Computed values

At the HSE level, a defect pair of a substitutional iron impurity at the gallium site and a substitutional scandium impurity at the gallium site in hexagonal GaN (charge 0, spin 5/2, about C1 symmetry, nucleus: Ga with 4 N at 1.93 to 1.96 Å, 3.21 Å from the atom with the most spin) shows a quadrupole coupling eQVzz/h of ⁶⁹Ga of -4.21 MHz, a field-gradient asymmetry η of 0.48, a net spin on the atom (in its Voronoi cell) of 0.011 electrons, a net s spin on the atom (in its PAW sphere) of 0.002 electrons, a net p spin on the atom (in its PAW sphere) of 0.005 electrons and a net d spin on the atom (in its PAW sphere) of 0.004 electrons. According to DD-PBE0 on HSE06 geometries, a substitutional rhenium impurity at the gallium site in beta-Ga2O3 (charge +1, spin 3/2, on the Ga site with 6 O at a mean 2.00 Å, about Cs symmetry, nucleus: Ga with 4 O at 1.82 to 1.85 Å, 3.39 Å from the atom with the most spin, mean of 2 alike) has a quadrupole coupling eQVzz/h of ⁶⁹Ga of -20.8 MHz and a net spin on the atom (in its Voronoi cell) of 0.005 electrons.